Calculated properties

Formula; Space group; Functional; Result
pyrite-type CdS2; -; r2SCAN+rVV10; bulk modulus 71 GPa
B4 Sc1 Ti1; Pmma, #51; PBEsol; average volume per atom 9.1 Å3/atom
Sb1 Te3 (10-17) surface; R-3m, #166; r2SCAN+rVV10; surface energy γ 0.37 J/m^2
Al1 Mo1 O4; C2/m, #12; HSE06; "calculated min. direct gap 2.24 eV; crystallographic density Dx 5.31 g/cm³; energy relative to the most stable decomposition products 23 meV/atom"
Al1 As2 Br1 Rb2 Zn1; P3m1, #156; r²SCAN; ΔEf -0.93 eV atom⁻¹
Ge3As4; I-42m; HSE06; calculated min. direct gap 0.56 eV
Be3 Cu2 Te4; P-4m2, #115; r2SCAN+rVV10; calculated band gap 1.00 eV
Au1 Gd1 O3; Pnma, #62; HSE06; calculated band gap 2.72 eV